Simulation summary

compound  system  theory  remark  result
H/Ge(110) surface, H-covered everywhere but the reaction site  reaction I* + H* → HI(g) (recombinative desorption) at two bonded surface atoms (Ge-I and Sn-H), 1.36 nm² supercell  transition-state theory on RPBE//r²SCAN+rVV10  r2SCAN+rVV10 missed its lab check on barriers  base-10 logarithm of the barrier-crossing rate constant in s⁻¹ at 300 °C 2.0; base-10 logarithm of the barrier-crossing rate constant in s⁻¹ at 400 °C 3.7; base-10 logarithm of the barrier-crossing rate constant in s⁻¹ at 500 °C 4.9
(101) face of α-cristobalite (SiO2) bearing 4.9 single silanols (≡Si–OH) per square nanometre  reaction O-H* + O-Mg(C5H5)* → (O)2Mg* + CpH (later ligand exchange; following O-H* + MgCp2 → O-Mg(C5H5)* + CpH; the grafted Mg is bonded to one O and one OH of the surface), cell area 1.63 nm²  transition-state theory on r²SCAN+rVV10  this method missed its lab check on barriers; a lower path may exist; may be largely strain; the products lie above the transition state  common logarithm of the barrier-crossing rate coefficient in s⁻¹ at 100 °C 10.3; common logarithm of the barrier-crossing rate coefficient in s⁻¹ at 200 °C 10.8; common logarithm of the barrier-crossing rate coefficient in s⁻¹ at 300 °C 11.1; common logarithm of the barrier-crossing rate coefficient in s⁻¹ at 400 °C 11.3
bare wurtzite ZnO(10-10)  reaction ZrCl4 → ZrCl3* + Cl* (dissociative adsorption), cell area 1.34 nm²  transition-state theory on r²SCAN+rVV10  this method missed its lab check on barriers  log10 of the rate constant (s⁻¹) for reaction from the adsorbed state at 100 °C 7.7; log10 of the rate constant (s⁻¹) for reaction from the adsorbed state at 200 °C 8.9; log10 of the rate constant (s⁻¹) for reaction from the adsorbed state at 300 °C 9.6; log10 of the rate constant (s⁻¹) for reaction from the adsorbed state at 400 °C 10.1
2×1-reconstructed Si0.5Ge0.5(100) surface, one Cl per dimer atom  etch step (*Si)GeCl3 + Cl(g) → *Si• + GeCl4(g) (Cl• breaking the last Ge-Si back bond, from the Ge side; once the site has reacted with 2 Cl2), one Ge at the site coordinated before the step to Cl at 2.17, 2.17 and 2.17 Å and Si at 2.52 Å, 1.22 nm² simulation cell  transition-state theory on HSE06-D3(BJ)//r²SCAN+rVV10 with a ωB97M-V cluster correction  r2SCAN+rVV10 missed its lab check on barriers; includes the strain of a crowded layer; one random arrangement of the alloy; semilocal DFT tends to lower or remove radicals' barriers  log10 of the rate constant (s⁻¹) from the adsorbed state at 25 °C 3.1; log10 of the rate constant (s⁻¹) from the adsorbed state at 250 °C 7.0
hydrogen-passivated Si(100)-2×1 surface with one H bonded to each dimer Si atom  reaction Si-H* + TaF5 → Si-TaF4* + HF (ligand exchange on a hydrogen-ended surface), cell area 1.18 nm²  transition-state theory on r²SCAN+rVV10  not checked against measurements; the products lie above the transition state  log10 of the rate constant (s⁻¹) for reaction from the adsorbed state at 300 °C -1.3; log10 of the rate constant (s⁻¹) for reaction from the adsorbed state at 400 °C 0.9
α-Al2O3(0001) bearing 15.3 bridging OH per nm² (hydroxylated)  reaction O-Ti(OiPr)3* + H2O → O-Ti(OH)(OiPr)2* + iPrOH (co-reactant's ligand exchange; following O-H* + Ti(OiPr)4 → O-Ti(OiPr)3* + iPrOH; the grafted Ti is bonded to one O and two OH of the surface), cell area 1.37 nm²  transition-state theory on rev-vdW-DF2//r²SCAN+rVV10  r2SCAN+rVV10 missed its lab check on barriers  log10 of the rate constant (s⁻¹) for reaction from the adsorbed state at 300 °C 3.3; log10 of the rate constant (s⁻¹) for reaction from the adsorbed state at 400 °C 4.6
β-Si3N4(0001) with 6.0 NH2 and 6.0 NH per nm²  reaction Ga-N-H* + TaCl5 → Ga-N-TaCl4* + HCl (next cycle's ligand exchange; following N-H* + GaMe3 → N-GaMe2* + CH4 and then N-GaMe2* + NH3 → N-GaMe(NH2)* + CH4 and then N-GaMe(NH2)* + NH3 → N-Ga(NH2)2* + CH4; the grafted Ga is bonded to one N and one NH2 of the surface), 1.50 nm² cell  transition-state theory on rev-vdW-DF2//r²SCAN+rVV10  r2SCAN+rVV10 missed its lab check on barriers; the products lie above the transition state  base-10 logarithm of the rate constant (in s⁻¹) for surmounting the barrier from an intermediate at 100 °C 5.9; base-10 logarithm of the rate constant (in s⁻¹) for surmounting the barrier from an intermediate at 200 °C 7.7; base-10 logarithm of the rate constant (in s⁻¹) for surmounting the barrier from an intermediate at 300 °C 8.8; base-10 logarithm of the rate constant (in s⁻¹) for surmounting the barrier from an intermediate at 400 °C 9.7
hydroxylated (110) face of rutile SnO2 with 4.7 terminal OH and 4.7 bridging OH per nm²  reaction O-H* + O-Sn(OMe)3* → (O)2Sn(OMe)2* + MeOH (later ligand exchange; following O-H* + Sn(OMe)4 → O-Sn(OMe)3* + MeOH; the grafted Sn is bonded to one O and one OH of the surface), 1.29 nm² supercell  transition-state theory on HSE06-D3(BJ)//r²SCAN+rVV10  r2SCAN+rVV10 missed its lab check on barriers; a lower path may exist; sensitive to the slab's thickness; the products lie above the transition state; the starting surface has a lower form  base-10 logarithm of the barrier-crossing rate constant in s⁻¹ at 100 °C 6.7; base-10 logarithm of the barrier-crossing rate constant in s⁻¹ at 200 °C 7.9; base-10 logarithm of the barrier-crossing rate constant in s⁻¹ at 300 °C 8.8; base-10 logarithm of the barrier-crossing rate constant in s⁻¹ at 400 °C 9.3
hydroxylated bixbyite Y2O3(111), with 3.1 bridging OH per nm²  reaction O-H* + InMe3 → O-InMe2* + CH4 (first ligand exchange), 1.94 nm² cell  transition-state theory on RPBE//r²SCAN+rVV10  r2SCAN+rVV10 missed its lab check on barriers  log10 of the rate constant in s⁻¹ from the adsorbed state at 100 °C 2.0; log10 of the rate constant in s⁻¹ from the adsorbed state at 200 °C 4.3; log10 of the rate constant in s⁻¹ from the adsorbed state at 300 °C 5.8; log10 of the rate constant in s⁻¹ from the adsorbed state at 400 °C 6.9
amorphous Ta2O5 with 4.7 OH per nm²  reaction O-Ti(NMe2)3* + H2O → O-Ti(NMe2)2(OH)* + HNMe2 (co-reactant's ligand exchange; following O-H* + Ti(NMe2)4 → O-Ti(NMe2)3* + HNMe2; the grafted Ti is bonded to two O and one OH of the surface), 1.27 nm² cell  transition-state theory on r²SCAN+rVV10  this method missed its lab check on barriers; a barrierless path may exist; a higher saddle may lie on the way; a lower path may exist; one patch of a glass that a learned potential made; other bonds change too  log10 of the rate constant in s⁻¹ from the adsorbed state at 100 °C 7.5; log10 of the rate constant in s⁻¹ from the adsorbed state at 200 °C 9.0; log10 of the rate constant in s⁻¹ from the adsorbed state at 300 °C 9.9; log10 of the rate constant in s⁻¹ from the adsorbed state at 400 °C 10.5
amorphous HfO2 with no terminating surface groups  reaction HfCl4 → HfCl3* + Cl* (dissociative adsorption), cell area 1.19 nm²  transition-state theory on rev-vdW-DF2//r²SCAN+rVV10  r2SCAN+rVV10 missed its lab check on barriers; a higher saddle may lie on the way; a lower path may exist; one patch of a glass that a learned potential made  log10 of the rate constant (s⁻¹) for reaction from the adsorbed state at 100 °C -2.7; log10 of the rate constant (s⁻¹) for reaction from the adsorbed state at 200 °C 0.5; log10 of the rate constant (s⁻¹) for reaction from the adsorbed state at 300 °C 2.6; log10 of the rate constant (s⁻¹) for reaction from the adsorbed state at 400 °C 4.1
amorphous Si2N2O with 1.7 × 10¹⁴ NH2/cm², 3.4 × 10¹⁴ OH/cm² and 3.4 × 10¹⁴ NH/cm²  etch step (*NH)2(*O)SiF + HF(g) + NH3(g) → (*NH)2SiF2 + *OH + NH3(g) (HF breaking the Si-O back bond, with NH3 as the proton's relay), Si site with initial bond lengths Si–F 1.59 Å, Si–O 1.64 Å, Si–N 1.69 and 1.71 Å, 1.64 Å bond cleaved, 1.18 nm² cell  transition-state theory on RPBE//r²SCAN+rVV10  r2SCAN+rVV10 missed its lab check on barriers; a proton is already shared or passed in the adsorbed state; its edge-sharing tetrahedra may be unusually reactive; one patch of a glass that a learned potential made; one site of one small amorphous model; the surface is metastable, as it has a lower form  log10 of the rate constant in s⁻¹ for reaction from the adsorbed state at 25 °C -15.1; log10 of the rate constant in s⁻¹ for reaction from the adsorbed state at 250 °C -3.5; log10 of the rate constant in s⁻¹ for reaction from the adsorbed state at 600 °C 2.5